Computed values

1. TiMoN (P31m): DFT (r2SCAN) calculated band gap 0.0 eV
2. β-Si3N4, +2.25% shear strain between [0001] and [11-20]: hybrid DFT (HSE06) calculated band gap 5.8 eV [measured: unstrained Si3N4 (amorphous): band gap 5.0 eV (298 K)]
3. Cs2TlInCl4 (P2/m), on the lattice of Cs2TlInBr4: hybrid DFT (HSE06) calculated band gap 4.0 eV
4. HfTaNbAu (F-43m): WC calculated band gap 0.0 eV